Q: What does MACE-MPA-0 (machine-learned potential) give for InAl3O6 (indium aluminum oxide) (Cm, monoclinic)?
A: The compression modulus is 161 GPa.